Simulation summary

Crystal & Space group & System & Method & Result \\
\hline
Nb2Re2S7Te & Pm & +1% uniaxial strain along [010] & MACE-MPA-0+D3(BJ) (machine-learned potential) & energy relative to the unstrained structure 0.598 meV per atom; uniaxial stress (+ tensile, − compressive) 1.002 GPa \\
ZrTeSe$_{4}$ & C2/m, No. 12 & -1.5% biaxial strain in the (100) plane & PET-OMat-S+D3(BJ) (machine-learned potential) & energy relative to the unstrained structure 4.023 meV per atom; avg. in-plane stress (+ = tension) -1.698 GPa \\